Task: estimate the rSCAN result for AgNaGeS3 [P2_1].
Answer: hole mass (harmonic mean over directions) 1.258 m_e